{"compound": "Lu2AsTe", "space_group": "R-3m", "method": "hybrid DFT (HSE06)", "calculated band gap [eV]": 0.0}
{"compound": "Cs3RbAuBr3", "space_group": "Amm2", "method": "hybrid DFT (HSE06)", "calculated band gap [eV]": 4.0}